Relaxed structures from a DFT study of interstitial W in BiSbTe3 (P2/m)

They can include metastable forms and reference structures, such as a clean host or a free molecule. Learned potentials proposed many of the starting structures, and made any amorphous part.

A periodic cell (Bi10Sb10Te30W, charge +4, atomic moments summing to 1.8 μB), relaxed in r2SCAN+rVV10 with forces of up to 0.15 eV/Å left:
51
Lattice="-7.5259 8.6777 0.0044 5.0161 4.3389 10.3884 2.5098 8.6777 -10.3928" pbc="T T T"
Sb 1.209 10.708 -8.464
Bi -2.428 13.043 -8.274
Te 0.064 8.681 -6.688
Te 0.167 12.903 -6.71
Te 3.79 10.731 -6.561
Te -3.708 15.278 -6.633
W -2.275 17.376 -5.338
Te -1.148 6.519 -3.811
Te -1.21 10.859 -3.77
Te 2.62 8.686 -3.659
Te -5.151 12.964 -3.729
Te 2.342 13.129 -3.716
Te -1.348 15.328 -3.689
Te -1.281 19.454 -3.709
Sb -6.312 10.716 -2.116
Sb 1.25 15.332 -2.073
Sb 1.277 6.444 -1.987
Bi -2.422 8.635 -2.046
Sb 1.174 10.942 -2.017
Bi -2.653 12.903 -2.016
Bi 4.87 13.087 -2.015
Bi -2.528 17.408 -1.701
Te -3.755 6.453 -0.059
Te -3.742 10.871 -0.07
Te 7.462 12.958 -0.078
Te 0.024 4.376 -0.02
Te 0.01 8.674 -0.033
Te -0.002 12.979 -0.013
Te 3.781 15.202 -0.007
Te 3.728 6.444 0.072
Te 3.742 10.915 0.123
Te 0.07 17.366 0.087
Bi -5.068 8.633 1.75
Sb -1.189 6.321 1.902
Sb 6.151 10.885 1.939
Sb -1.197 11.043 1.942
Bi 2.624 4.349 2.082
Bi 2.407 8.665 2.053
Bi 2.428 13.08 2.12
Sb -1.201 15.309 2.073
Te 1.194 6.445 3.737
Te -2.478 8.676 3.703
Te 5.069 8.692 3.692
Te -2.369 13.059 3.732
Te 1.161 10.854 3.771
Te 1.214 15.255 3.837
Te 3.778 6.453 6.581
Te -0.061 8.682 6.606
Te -0.072 12.966 6.661
Bi 2.635 8.686 8.284
Sb -1.195 10.761 8.334

A periodic cell (Bi10Sb10Te30W, charge +2), relaxed in r2SCAN+rVV10 with forces of up to 0.10 eV/Å left:
51
Lattice="-7.5259 8.6777 0.0044 5.0161 4.3389 10.3884 2.5098 8.6777 -10.3928" pbc="T T T"
Sb 1.254 10.919 -8.372
Bi -2.495 13.119 -8.35
Te 0.108 8.667 -6.698
Te 0.096 13.051 -6.745
Te 3.673 10.934 -6.596
Te -3.831 15.196 -6.604
Te -1.231 6.419 -3.887
Te -1.24 10.881 -3.899
Te 2.347 13.007 -3.759
Te -1.284 15.138 -3.759
Te 2.411 8.689 -3.716
Te -5.106 13.042 -3.73
Bi -2.524 8.637 -2.32
Sb 1.27 6.44 -2.058
Sb 1.238 10.846 -2.1
Bi -2.52 12.933 -2.069
Sb -6.321 10.77 -2.035
Bi 4.974 12.995 -2.035
Sb 1.233 15.126 -2.023
Bi -2.51 17.324 -2.011
Te 0.132 4.131 -0.157
Te 3.706 10.862 -0.058
Te 3.721 6.493 -0.039
Te -0.116 8.696 -0.014
Te -3.712 10.709 0.011
Te 3.715 15.183 -0.02
Te -0.016 17.317 0
Te -3.645 6.686 0.07
Te -0.102 12.888 0.133
W -2.376 8.856 1.678
Sb -1.03 6.415 1.818
Bi 2.552 4.344 2.038
Bi 2.493 8.679 1.96
Bi -5.279 8.762 2.024
Sb 6.279 10.856 1.968
Bi 2.584 13.086 2.029
Sb -1.197 15.298 1.98
Sb -1.024 11.151 2.241
Te 5.103 8.704 3.648
Te 1.266 6.519 3.715
Te 1.226 15.234 3.733
Te 1.336 10.829 3.84
Te -2.433 13.112 3.795
Te -2.498 8.575 4.129
Te -0.119 12.858 6.541
Te 3.8 6.52 6.639
Te -3.747 10.841 6.622
Te -0.064 8.512 6.754
Sb -1.322 10.866 8.316
Bi 2.587 8.673 8.377
Te 4.915 4.309 10.195

A periodic cell (Bi10Sb10Te30W, charge +2, atomic moments summing to 1.7 μB), relaxed in r2SCAN+rVV10 with forces of up to 0.16 eV/Å left:
51
Lattice="-7.5259 8.6777 0.0044 5.0161 4.3389 10.3884 2.5098 8.6777 -10.3928" pbc="T T T"
Sb 1.265 10.758 -8.375
Bi -2.46 13.042 -8.322
Te 0.093 8.69 -6.68
Te 0.127 12.939 -6.712
Te 3.712 10.937 -6.484
Te -3.825 15.065 -6.501
W -2.493 17.339 -5.492
Te -1.172 6.506 -3.806
Te 2.615 8.666 -3.772
Te -1.193 10.86 -3.771
Te -1.301 15.345 -3.786
Te -1.305 19.413 -3.773
Te -5.165 12.908 -3.712
Te 2.343 13.151 -3.696
Sb -6.336 10.736 -2.079
Sb 1.262 6.393 -2.023
Bi -2.43 8.651 -2.05
Sb 1.224 10.984 -2.002
Bi -2.592 12.931 -2.034
Bi 4.971 13.053 -2.005
Sb 1.286 15.314 -2.047
Bi -2.525 17.365 -1.827
Te -3.722 10.894 -0.074
Te 0.014 12.951 -0.056
Te 0.022 4.399 -0.023
Te -3.785 6.491 -0.047
Te 0.004 8.661 -0.027
Te 7.476 12.97 -0.028
Te -3.773 15.128 0.041
Te 3.77 15.184 -0.049
Te 3.761 10.887 0.066
Te 0.023 17.375 0.076
Sb -1.2 6.404 1.924
Sb -1.223 10.948 1.913
Bi 2.595 4.368 2.035
Bi -4.988 8.741 2.037
Bi 2.463 8.69 2.016
Sb 6.283 10.896 1.954
Bi 2.469 13.033 2.067
Sb -1.23 15.261 2.087
Te 1.191 6.484 3.721
Te -2.422 8.682 3.725
Te 5.085 8.659 3.692
Te 1.194 10.852 3.75
Te -2.388 13.005 3.715
Te 1.222 15.2 3.793
Te 3.778 6.468 6.588
Te -0.043 8.705 6.664
Te -0.093 12.983 6.698
Bi 2.562 8.695 8.339
Sb -1.225 10.789 8.435

A periodic cell (Bi10Sb10Te30W, charge +2, atomic moments summing to 3.1 μB), relaxed in r2SCAN+rVV10 with forces of up to 0.13 eV/Å left:
51
Lattice="-7.5259 8.6777 0.0044 5.0161 4.3389 10.3884 2.5098 8.6777 -10.3928" pbc="T T T"
Sb 1.202 10.762 -8.467
Bi -2.428 13.024 -8.355
Te 0.088 8.702 -6.686
Te 3.78 10.769 -6.654
Te 0.14 12.924 -6.721
Te -3.755 15.218 -6.627
W -2.504 17.345 -5.225
Te -1.169 6.517 -3.791
Te -1.185 10.878 -3.771
Te -1.268 19.477 -3.767
Te 2.581 8.681 -3.707
Te -5.129 12.982 -3.724
Te 2.372 13.108 -3.693
Te -1.281 15.274 -3.742
Sb -6.297 10.753 -2.082
Bi -2.576 12.987 -2.071
Bi 4.944 13.01 -2.051
Sb 1.264 6.413 -1.986
Bi -2.433 8.674 -2.044
Sb 1.202 10.974 -1.973
Sb 1.312 15.271 -1.957
Bi -2.51 17.351 -1.789
Te -3.755 6.473 -0.085
Te 7.48 12.983 -0.074
Te 0.023 4.405 -0.003
Te 0.006 8.675 -0.008
Te -3.754 10.875 -0.035
Te -0.013 12.941 -0.006
Te -3.763 15.153 0.039
Te 3.763 15.179 -0.014
Te 3.761 10.89 0.078
Te 0.054 17.388 0.055
Bi -5.012 8.693 1.805
Sb -1.2 6.378 1.949
Sb 6.219 10.924 1.95
Bi 2.437 8.683 2.039
Sb -1.256 10.946 1.964
Bi 2.583 4.363 2.071
Bi 2.444 13.032 2.101
Sb -1.222 15.28 2.068
Te -2.558 8.661 3.696
Te 5.096 8.689 3.683
Te -2.385 13.049 3.719
Te 1.193 6.477 3.755
Te 1.176 10.837 3.785
Te 1.225 15.234 3.792
Te 3.799 6.458 6.582
Te -0.076 8.656 6.672
Te -0.073 13.003 6.686
Bi 2.582 8.662 8.292
Sb -1.204 10.77 8.415

A periodic cell (Bi10Sb10Te30W), relaxed in r2SCAN+rVV10:
51
Lattice="-7.5259 8.6777 0.0044 5.0161 4.3389 10.3884 2.5098 8.6777 -10.3928" pbc="T T T"
Te 2.507 8.688 -10.377
Sb 1.233 10.786 -8.456
Bi -2.512 13.025 -8.332
Te 0.098 8.636 -6.75
Te 0.099 12.972 -6.725
Te 3.667 10.84 -6.647
Te -3.816 15.133 -6.626
Te -1.251 10.815 -3.77
Te -1.309 15.012 -3.811
Te -1.097 6.575 -3.713
Te 2.45 8.664 -3.708
Te 2.451 12.951 -3.739
Te -5.167 13.104 -3.625
Bi -2.567 8.631 -2.109
Sb 1.196 14.971 -2.084
Bi -2.441 17.223 -2.086
Sb 1.271 10.799 -2.012
Bi -2.563 12.94 -2.019
Bi 5.102 13.073 -2.04
Sb 1.243 6.629 -1.895
Sb -6.333 11.019 -1.872
Te -0.044 4.327 -0.073
Te 3.776 10.823 -0.064
Te 0.085 13.118 -0.147
Te 3.762 15.144 -0.135
Te -3.792 6.509 0.038
Te -0.097 8.776 0.05
Te -3.71 15.202 -0.003
Te -0.003 17.278 0.022
Te -3.748 10.835 0.14
Sb 6.3 10.835 1.914
Bi 2.472 8.67 1.977
Bi 2.513 13.022 2
Sb -1.19 15.269 2.004
Bi 2.462 4.303 2.051
Sb -1.247 6.555 2.085
Bi -4.947 8.691 2.132
Sb -1.206 11.137 2.106
Te 5.098 8.666 3.637
Te 1.183 6.532 3.773
Te 1.214 15.144 3.795
Te 1.506 10.829 3.927
Te -2.559 13.152 3.874
Te -2.484 8.488 4.004
W -1.178 10.78 4.698
Te -0.168 8.912 6.546
Te -3.57 10.791 6.516
Te -0.255 12.822 6.609
Te 3.828 6.606 6.655
Bi 2.487 8.745 8.286
Sb -1.289 10.824 8.524

A periodic cell (Bi10Sb10Te30W, charge +6), relaxed in r2SCAN+rVV10 with forces of up to 0.19 eV/Å left:
51
Lattice="-7.5259 8.6777 0.0044 5.0161 4.3389 10.3884 2.5098 8.6777 -10.3928" pbc="T T T"
Sb 0.956 10.766 -8.537
Bi -2.585 13.111 -8.191
Te 0.026 8.686 -6.696
Te 0.114 12.955 -6.714
Te -3.867 15.262 -6.601
Te 3.72 10.787 -6.496
Te -1.202 6.503 -3.837
Te -1.199 10.842 -3.811
Te -5.117 13.007 -3.752
Te -1.291 15.215 -3.824
Te 2.412 8.69 -3.714
Te 2.387 13.082 -3.696
Te -1.201 19.519 -3.369
Sb 1.108 15.214 -2.181
Sb 1.238 6.44 -2.143
Bi -2.373 8.697 -2.076
Sb -6.279 10.741 -2.138
Bi -2.529 12.943 -2.088
Sb 1.237 10.866 -2.01
Bi 4.824 13.197 -1.868
Bi -2.704 17.164 -1.909
Te -3.775 10.846 -0.072
Te -0.03 4.386 0.041
Te -3.724 6.491 0.035
Te 0.024 8.674 -0.029
Te 3.727 10.87 -0.001
Te -0.02 12.984 -0.004
Te -3.776 15.119 0.016
Te 3.681 15.238 0.063
Te -0.031 17.339 0.088
Sb -1.091 10.801 1.628
Bi -5.109 8.578 1.832
Bi 2.512 4.334 1.91
Sb -1.065 6.275 1.934
Sb -1.116 15.454 1.942
Sb 6.218 10.916 1.984
Bi 2.543 8.676 2.069
Bi 2.396 12.98 2.11
Te 5.127 8.727 3.695
Te 1.144 10.78 3.719
Te 1.256 6.439 3.753
Te -2.605 8.798 3.803
Te 1.177 15.207 3.828
Te -2.415 12.892 3.87
W -3.839 10.895 4.534
Te 3.776 6.478 6.589
Te -0.063 12.979 6.637
Te -0.092 8.715 6.661
Bi 2.557 8.671 8.226
Sb -0.961 10.886 8.485
Te 4.99 4.339 10.336

A periodic cell (Bi10Sb10Te30W, charge +1, atomic moments summing to 0.9 μB), relaxed in r2SCAN+rVV10 with forces of up to 0.13 eV/Å left:
51
Lattice="-7.5259 8.6777 0.0044 5.0161 4.3389 10.3884 2.5098 8.6777 -10.3928" pbc="T T T"
Te 2.516 8.694 -10.364
Sb 1.226 10.794 -8.42
Bi -2.511 13.035 -8.315
Te 0.087 8.638 -6.733
Te 0.096 12.976 -6.708
Te 3.684 10.83 -6.639
Te -3.814 15.145 -6.632
Te -1.248 10.815 -3.772
Te -1.295 15.014 -3.795
Te -1.128 6.566 -3.743
Te 2.454 8.677 -3.714
Te 2.447 12.959 -3.736
Te -5.161 13.093 -3.635
Bi -2.54 8.628 -2.085
Sb 1.189 14.993 -2.078
Bi -2.454 17.224 -2.073
Sb 1.281 10.802 -2.005
Bi -2.553 12.923 -2.028
Bi 5.073 13.083 -2.045
Sb 1.257 6.612 -1.918
Sb -6.34 10.999 -1.884
Te -0.023 4.325 -0.071
Te 3.773 10.825 -0.053
Te 0.092 13.134 -0.15
Te 3.786 15.149 -0.112
Te -3.779 6.498 0.032
Te -3.742 15.203 -0.004
Te -0.006 17.288 0.03
Te -0.086 8.761 0.059
Te -3.733 10.827 0.128
Sb 6.289 10.836 1.929
Bi 2.441 4.281 2.039
Bi 2.488 8.627 1.969
Bi 2.518 13.063 1.992
Sb -1.167 15.283 2.015
Sb -1.245 6.563 2.067
Bi -4.969 8.688 2.094
Sb -1.167 11.137 2.071
Te 5.095 8.666 3.65
Te 1.183 6.507 3.763
Te 1.431 10.836 3.849
Te -2.538 13.14 3.847
Te 1.211 15.158 3.803
Te -2.49 8.455 4.003
W -1.223 10.787 4.722
Te -3.565 10.792 6.541
Te 3.821 6.597 6.636
Te -0.181 8.909 6.581
Te -0.23 12.838 6.635
Bi 2.49 8.749 8.253
Sb -1.281 10.845 8.55

A periodic cell (Bi10Sb10Te30W, charge +5, atomic moments summing to 0.8 μB), relaxed in r2SCAN+rVV10 with forces of up to 0.21 eV/Å left:
51
Lattice="-7.5259 8.6777 0.0044 5.0161 4.3389 10.3884 2.5098 8.6777 -10.3928" pbc="T T T"
Sb 0.98 10.767 -8.531
Bi -2.564 13.105 -8.218
Te 0.018 8.68 -6.699
Te 0.099 12.986 -6.723
Te -3.866 15.237 -6.587
Te 3.611 10.757 -6.418
Te -1.204 6.506 -3.819
Te -1.196 10.853 -3.8
Te -1.281 15.17 -3.806
Te 2.421 8.703 -3.731
Te -5.123 13 -3.741
Te 2.407 13.068 -3.692
Te -1.243 19.528 -3.465
Sb 1.119 15.185 -2.156
Sb 1.235 6.444 -2.127
Bi -2.38 8.705 -2.066
Sb -6.291 10.744 -2.128
Bi -2.533 12.942 -2.054
Sb 1.258 10.868 -2.001
Bi -2.656 17.199 -1.955
Bi 4.901 13.172 -1.907
Te -0.007 4.376 0.029
Te -3.743 6.499 0.022
Te 0.017 8.674 -0.027
Te -3.796 10.835 -0.04
Te 3.741 10.863 -0.013
Te -0.021 12.998 -0.015
Te -3.778 15.136 0.022
Te 3.718 15.236 0.057
Te -0.031 17.326 0.066
Sb -1.145 10.798 1.68
Sb -1.083 6.285 1.887
Bi -5.06 8.596 1.924
Sb -1.125 15.446 1.925
Bi 2.551 4.369 1.961
Sb 6.234 10.916 1.995
Bi 2.533 8.694 2.059
Bi 2.397 12.983 2.077
Te 1.227 6.473 3.742
Te 5.123 8.72 3.692
Te 1.138 10.805 3.723
Te -2.526 8.722 3.835
Te 1.183 15.205 3.805
Te -2.439 12.918 3.851
W -3.89 10.847 4.387
Te 3.772 6.505 6.592
Te -0.065 12.982 6.646
Te -0.081 8.719 6.673
Bi 2.548 8.675 8.283
Sb -1.009 10.88 8.447
Te 4.994 4.353 10.371

A periodic cell (Bi10Sb10Te30W, charge +6), relaxed in r2SCAN+rVV10:
51
Lattice="-7.5259 8.6777 0.0044 5.0161 4.3389 10.3884 2.5098 8.6777 -10.3928" pbc="T T T"
Sb 1.127 11.186 -8.593
Bi -2.51 12.992 -8.372
W 2.327 8.62 -7.817
Te 0.095 13.019 -6.653
Te 0.048 8.611 -6.578
Te 3.599 10.654 -6.578
Te -3.892 15.348 -6.592
Te -1.217 10.864 -3.757
Te 2.444 12.939 -3.804
Te -1.219 15.178 -3.805
Te -1.186 6.519 -3.749
Te -5.081 13.077 -3.712
Te 2.397 8.639 -3.583
Sb 1.244 15.09 -2.245
Sb -6.203 10.905 -2.07
Bi 5.013 12.981 -2.115
Sb 1.231 6.531 -1.954
Bi -2.495 8.644 -2.032
Sb 1.132 10.818 -2.004
Bi -2.497 13.046 -2.044
Bi -2.492 17.373 -2.028
Te -3.74 6.493 0.032
Te 0.008 8.681 0.032
Te 3.752 10.848 -0.003
Te -3.736 10.895 0.01
Te 0.009 17.309 0.041
Te -0.014 4.325 0.074
Te 3.745 6.483 0.111
Te -0.014 13.062 0.053
Te 3.729 15.249 0.089
Sb 6.07 10.484 1.69
Bi -4.601 8.717 1.86
Bi 2.586 4.394 2.006
Sb -1.147 6.584 2.086
Bi 2.43 8.689 2.116
Sb -1.162 10.925 2.074
Bi 2.405 13.058 2.053
Sb -1.255 15.132 2.077
Te 5.1 8.706 3.712
Te 1.253 6.495 3.821
Te -2.316 8.692 3.813
Te 1.215 10.894 3.839
Te -2.426 13.003 3.769
Te 1.224 15.206 3.805
Te 3.833 6.522 6.596
Te -0.055 8.67 6.615
Te -3.728 10.827 6.641
Te -0.079 13.037 6.709
Bi 2.569 8.652 8.274
Sb -1.201 10.774 8.343
Te -2.466 13.004 10.346

A periodic cell (Bi10Sb10Te30W, charge +5, atomic moments summing to 1 μB), relaxed in r2SCAN+rVV10 with forces of up to 0.16 eV/Å left:
51
Lattice="-7.5259 8.6777 0.0044 5.0161 4.3389 10.3884 2.5098 8.6777 -10.3928" pbc="T T T"
Te 2.462 8.731 -10.366
Sb 1.169 10.786 -8.365
Bi -2.511 13.063 -8.308
Te 0.033 8.615 -6.701
Te 0.093 12.984 -6.671
Te 3.656 10.795 -6.614
Te -3.851 15.157 -6.628
Te -1.273 15.068 -3.853
Te -1.168 6.493 -3.838
Te -1.229 10.782 -3.829
Te 2.461 8.663 -3.743
Te -5.153 13.02 -3.73
Te 2.393 12.961 -3.733
Sb 1.32 6.49 -2.061
Bi -2.493 8.59 -2.145
Bi -2.549 12.873 -2.113
Bi 4.961 13.066 -2.05
Sb 1.109 15.007 -2.113
Sb 1.273 10.76 -2.037
Sb -6.42 10.872 -2.035
Bi -2.489 17.201 -2.047
Te 0.013 13.046 -0.099
Te 3.761 15.115 -0.057
Te -0.019 4.295 -0.049
Te -3.76 6.492 0.017
Te -0.046 8.638 -0.004
Te -3.755 10.786 0.008
Te 3.743 10.799 -0.047
Te -3.765 15.173 -0.037
Te -0.026 17.265 0.069
Sb -1.224 10.802 1.666
Sb -1.173 6.376 2.008
Bi 2.506 8.536 1.956
Bi -5.177 8.667 2.019
Sb 6.207 10.821 1.964
Bi 2.503 13.095 1.957
Sb -1.119 15.294 1.976
Bi 2.439 4.19 2.054
Te 5.09 8.641 3.639
Te -2.457 8.584 3.693
Te 1.211 6.413 3.759
Te 1.249 10.797 3.783
Te -2.44 12.982 3.824
Te 1.227 15.19 3.782
W -1.308 10.755 4.77
Te 3.77 6.549 6.596
Te -3.548 10.795 6.622
Te -0.21 8.917 6.694
Te -0.215 12.864 6.677
Bi 2.518 8.771 8.279
Sb -1.277 10.887 8.627

A periodic cell (Bi10Sb10Te30W, charge +5, atomic moments summing to 0.9 μB), relaxed in r2SCAN+rVV10 with forces of up to 0.23 eV/Å left:
51
Lattice="-7.5259 8.6777 0.0044 5.0161 4.3389 10.3884 2.5098 8.6777 -10.3928" pbc="T T T"
Bi -2.63 13.014 -8.669
Sb 1.371 10.554 -8.536
Te 0.154 8.556 -6.705
Te 0.313 13.038 -6.652
Te 3.71 10.743 -6.639
Te -3.661 15.035 -6.488
W -1.927 13.053 -5.516
Te -1.24 6.481 -3.769
Te -1.319 11.012 -3.827
Te 2.507 13.025 -3.791
Te -1.293 15.076 -3.77
Te 2.333 8.76 -3.712
Te -5.036 13.028 -3.592
Sb 1.213 10.988 -2.161
Bi 5.187 13.04 -2.053
Sb 1.304 15.054 -2.088
Sb 1.132 6.522 -2.028
Bi -2.669 8.562 -2.022
Sb -6.265 10.827 -1.966
Bi -2.706 17.473 -1.958
Bi -2.574 13.034 -1.719
Te -3.711 6.554 -0.08
Te -0.101 17.307 -0.083
Te 0.002 4.333 -0.01
Te -7.473 8.655 0.033
Te 0.022 8.719 0.009
Te 3.778 10.86 0.006
Te 3.761 15.134 0.009
Te 3.736 6.546 0.107
Te -3.794 10.778 0.073
Te 0.05 13.017 0.086
Sb -1.117 6.774 1.859
Sb 6.192 10.674 1.896
Sb -1.436 15.188 1.903
Bi 2.419 4.29 2.081
Sb -1.202 10.964 2.051
Bi -4.86 8.649 2.152
Bi 2.43 8.777 2.16
Bi 2.542 13.125 2.221
Te -2.33 8.708 3.746
Te 5.071 8.653 3.695
Te -2.455 13.039 3.705
Te 1.193 6.523 3.76
Te 1.318 15.41 3.831
Te 1.191 10.92 3.866
Te 3.864 6.511 6.6
Te -3.767 10.808 6.61
Te -0.066 8.603 6.655
Te -0.139 12.99 6.668
Sb -1.292 10.702 8.232
Bi 2.571 8.61 8.363

A periodic cell (Bi10Sb10Te30W, charge +4, atomic moments summing to 1.6 μB), relaxed in r2SCAN+rVV10 with forces of up to 0.11 eV/Å left:
51
Lattice="-7.5259 8.6777 0.0044 5.0161 4.3389 10.3884 2.5098 8.6777 -10.3928" pbc="T T T"
Sb 1.477 10.596 -8.42
Bi -2.803 13.019 -8.254
Te 0.122 8.685 -6.673
Te 3.798 10.816 -6.645
Te -3.83 15.229 -6.572
Te -0.005 12.876 -6.401
Te -1.168 6.585 -3.887
Te 2.449 8.708 -3.725
Te -1.218 10.833 -3.73
Te -5.07 13.051 -3.677
Te -1.205 15.188 -3.724
Te 2.442 12.949 -3.634
Sb 1.268 6.532 -2.069
Bi -2.467 8.633 -2.059
Sb -6.199 10.81 -2.051
Sb 1.265 10.844 -2.031
Bi -2.487 13.008 -1.972
Bi 5.109 13.031 -2.018
Sb 1.202 15.192 -2.014
Bi -2.536 17.333 -1.997
Te -0.005 17.397 -0.058
Te -0.015 4.353 -0.036
Te -3.695 6.383 0.002
Te 3.76 6.524 -0.003
Te -7.451 8.632 -0.001
Te -3.769 10.82 -0.004
Te 3.763 10.856 0.037
Te 0.024 13.017 0.032
Te 3.894 15.331 0.029
Te -0.054 8.552 0.146
W -2.341 4.438 1.443
Bi 2.539 4.318 1.995
Sb -1.184 10.938 2.013
Sb 6.25 10.852 2.016
Sb -1.264 15.18 2.016
Bi -4.945 8.642 2.055
Bi 2.588 8.742 2.073
Bi 2.511 13.071 2.07
Sb -1.024 6.814 2.2
Te 5.131 8.666 3.735
Te -2.402 13.025 3.702
Te 1.293 6.485 3.846
Te -2.403 8.742 3.805
Te 1.245 10.888 3.775
Te 1.174 15.146 3.851
Te 3.837 6.434 6.527
Te -0.103 8.639 6.594
Te -3.711 10.847 6.639
Te -0.032 13.068 6.644
Bi 2.579 8.668 8.057
Sb -1.265 10.76 8.273

A periodic cell (Bi10Sb10Te30W, charge +4, atomic moments summing to 1.8 μB), relaxed in r2SCAN+rVV10 with forces of up to 0.14 eV/Å left:
51
Lattice="-7.5259 8.6777 0.0044 5.0161 4.3389 10.3884 2.5098 8.6777 -10.3928" pbc="T T T"
Te 2.485 8.639 -10.31
Sb 1.217 10.908 -8.339
Bi -2.553 13.117 -8.31
Te 0.097 8.697 -6.659
Te 3.734 10.894 -6.571
Te 0.039 13.004 -6.639
Te -3.755 15.278 -6.541
Te -1.176 10.871 -3.766
Te -1.198 15.172 -3.764
Te -1.255 6.56 -3.75
Te 2.38 8.693 -3.713
Te 2.431 13.024 -3.676
Te -5.075 13.111 -3.737
Bi -2.53 17.279 -2.087
Sb 1.139 6.539 -2.033
Bi -2.484 8.783 -2.035
Sb 1.287 10.855 -2.012
Bi 4.998 12.91 -1.962
Bi -2.42 12.991 -1.996
Sb 1.274 15.159 -1.971
Sb -6.318 10.821 -1.791
Te 0.017 4.348 0.032
Te 3.767 6.513 0.001
Te -3.801 10.87 -0.005
Te 0.005 12.978 0.01
Te 0.003 17.401 -0.044
Te -3.781 6.494 0.051
Te -0.005 8.7 0.096
Te 3.741 10.879 0.07
Te 3.757 15.193 0.051
Sb -1.255 15.159 1.822
Sb -1.147 10.792 2.025
Bi 2.476 4.406 2.12
Sb -1.319 6.502 2.051
Bi 2.487 8.572 2.137
Bi -4.989 8.777 2.13
Sb 6.392 10.977 2.086
Bi 2.522 12.942 2.059
Te 5.187 8.476 3.74
Te -2.317 13.185 3.735
Te 1.152 6.483 3.844
Te -2.389 8.66 3.751
Te 1.219 10.789 3.802
Te 1.041 15.205 3.836
W -1.253 15.243 5.552
Te 3.721 6.5 6.604
Te -3.759 10.821 6.622
Te -0.107 8.67 6.748
Te -0.089 13.038 6.675
Bi 2.477 8.758 8.43
Sb -1.412 10.707 8.436

A periodic cell (Bi10Sb10Te30W, charge +3, atomic moments summing to 2.5 μB), relaxed in r2SCAN+rVV10 with forces of up to 0.29 eV/Å left:
51
Lattice="-7.5259 8.6777 0.0044 5.0161 4.3389 10.3884 2.5098 8.6777 -10.3928" pbc="T T T"
Sb 1.22 10.8 -8.403
Bi -2.454 13.132 -8.306
Te 0.062 8.668 -6.668
Te 0.141 12.99 -6.691
Te 3.667 10.83 -6.591
Te -3.779 15.233 -6.596
Te -1.164 6.513 -3.764
Te -1.188 10.853 -3.767
Te -1.23 15.16 -3.776
Te 2.454 8.694 -3.681
Te -5.115 13.034 -3.711
Te 2.424 13.018 -3.657
Sb -6.362 10.865 -2.05
Bi -2.523 12.945 -2.077
Sb 1.3 6.529 -2.012
Bi -2.422 8.657 -2.025
Sb 1.286 10.826 -1.981
Bi 5.007 13.103 -1.954
Sb 1.117 15.042 -1.981
Bi -2.512 17.257 -1.949
Te 0.018 13.084 -0.053
Te -3.776 6.542 -0.031
Te 0.024 8.631 -0.039
Te -7.49 8.683 0.013
Te -3.761 10.842 -0.023
Te 3.765 10.861 0.038
Te 3.768 15.171 0.032
Te 0.007 4.354 0.059
Te 3.77 6.537 0.06
Te -0.008 17.311 0.068
Sb -1.226 10.807 1.771
Sb -1.128 6.402 1.969
Bi 2.533 8.595 2.031
Sb 6.246 10.897 2.008
Sb -1.11 15.354 2.032
Bi 2.505 4.23 2.105
Bi -5.048 8.744 2.092
Bi 2.487 13.14 2.053
Te 5.117 8.695 3.707
Te -2.308 8.828 3.68
Te -2.322 12.833 3.685
Te 1.239 6.441 3.768
Te 1.08 10.878 3.768
Te 1.277 15.304 3.809
W -1.266 10.902 5.505
Te 3.783 6.541 6.627
Te -3.818 10.848 6.612
Te -0.048 13.134 6.623
Te -0.062 8.69 6.67
Bi 2.566 8.773 8.38
Sb -1.285 10.776 8.491

A periodic cell (Bi10Sb10Te30W, charge +2, atomic moments summing to 1.7 μB), relaxed in r2SCAN+rVV10 with forces of up to 0.14 eV/Å left:
51
Lattice="-7.5259 8.6777 0.0044 5.0161 4.3389 10.3884 2.5098 8.6777 -10.3928" pbc="T T T"
Sb 1.337 11.04 -8.376
Bi -2.557 12.916 -8.351
Te 0.161 8.472 -6.652
Te 0.055 13.052 -6.68
Te -3.954 15.211 -6.581
W 1.204 6.55 -4.845
Te 2.474 8.884 -3.929
Te -1.397 6.474 -3.813
Te -1.255 10.857 -3.76
Te -1.206 15.18 -3.765
Te -5.09 12.94 -3.749
Te 2.382 13.029 -3.718
Sb 1.176 6.308 -2.101
Sb 1.165 10.773 -2.101
Bi 4.969 12.946 -2.089
Bi -2.532 17.327 -2.051
Sb -6.445 10.679 -1.962
Bi -2.473 13.084 -1.996
Sb 1.25 15.194 -2.02
Bi -2.553 8.725 -1.943
Te -3.797 6.521 0.05
Te 3.75 6.544 -0.046
Te 0.016 8.677 0.022
Te -3.799 10.824 0.02
Te 3.751 10.842 -0.032
Te -0.02 17.318 -0.05
Te -0.067 4.264 0.116
Te -0.016 13.024 0.069
Te 3.732 15.202 0.076
Sb 6.26 10.797 1.799
Sb -1.297 10.769 1.945
Sb -1.205 15.026 1.913
Sb -1.322 6.553 2.005
Bi 2.543 4.451 2.084
Bi 2.452 8.723 2.077
Bi -5.082 8.8 2.072
Bi 2.49 12.902 2.157
Te -2.478 8.672 3.718
Te 5.192 8.833 3.707
Te -2.404 12.996 3.7
Te 1.266 2.319 3.786
Te 1.205 6.549 3.788
Te 1.105 10.809 3.792
Te 1.211 15.099 3.77
Te 3.755 6.5 6.613
Te -3.732 10.855 6.618
Te -0.095 8.688 6.726
Te -0.115 13.02 6.743
Sb -1.291 10.806 8.421
Bi 2.47 8.576 8.466
Te 4.995 4.397 10.348
